DFT results

W2Se3Te [P2/m], sheet, 2 layers
functional: HSE06+D3(BJ)
average electron effective mass: 0.46 m0

Fe6CoPt2Ni(110) [P4mm], 5.8 Å film
functional: HSEsol
remark: doubtful
spin polarisation near the Fermi level: -5.50 %

ordered InP0.5As0.5 [Pmn21]
functional: DFT-r2SCAN
mean atomic volume: 27.1 Å³/atom

MnPd8 [I4/mmm]
functional: SOGGA
D(E) averaged from about 0.4 eV below to about 0.4 eV above EF: 1.279 states/eV per atom
spin polarisation near the Fermi level: 13.63 %
largest single-site spin moment (m_max): 3.795 μ_B